DFT (PBE) gives CuNi2Ge2 (space group Pmma, #51) a volume of 13.3 Å³ per atom.
PET-MAD-S 1.6 (machine-learned potential) gives Cd3HgSeSTe2 (space group P3m1, #156) (1 + 1 superlattice) a volume of 31.1 Å³ per atom.